Calculated properties

[HSE06+SOC] Si-site As at the junction of amorphous Ti0.50Si0.50 with Si (sample no. 26, layer 2, site no. 2, local environment: 1 Ti, 4 Si): segregation energy E_seg from the bulk = -0.55 eV, change in n-type Schottky barrier height = -0.110 eV
[r2SCAN (our DFT code, on VASP's structure)] P substituting for Si in atomic plane 1 of the interface between amorphous Ti0.33(Si,Ge)0.67 and Si0.5Ge0.5 (site 1, coordinated by 2 Ge and 2 Si, sample 2): segregation energy E_seg from the bulk = -0.91 eV, change in n-type Schottky barrier height = -0.253 eV
[HSE06+SOC] B-for-Si substitution at plane 2, site 1 (4-fold coordinated by Si) in a-Ti0.50Si0.50-on-Si contact sample 14: segregation energy E_seg from the bulk = -0.85 eV, change in n-type Schottky barrier height = 0.171 eV